Within r²SCAN+rVV10, Zr₃S₄Te₂ (space group P3̄m1, #164) (-0.5% biaxial strain in the (0001) plane) is found to have a volume of 25.3 Å³ per atom.